Computed values

LDA run on titanium monosilicide (TiSi) in No. 65, input structure: Amm2 (No. 38) finished: D_calc = 4.565 g/cm³, mean NN distance = 2.600 Å, lattice parameter a = 3.583 Å, b lattice parameter = 4.093 Å, unit-cell parameter c = 3.767 Å, closest interatomic contact involving titanium = 2.600 Å; vs lab value: TiSi (Pnma): density = 4.21 g/cm³ (X-ray)
PET-OMat-S (machine-learned potential) run on TaCa3O4 in No. 221 finished: ν_VRH = 0.276, aggregate compressional wave velocity VP = 5.946 km s⁻¹, shear sound speed (polycrystalline) = 3.310 km s⁻¹, Debye characteristic temperature from elastic data = 467.1 K